Computed values

At the GGA-PBEsol level, the (100) face of NaAlSi (No. 129) (16.4 Å film) shows a γ_surf of 0.67 J m-2.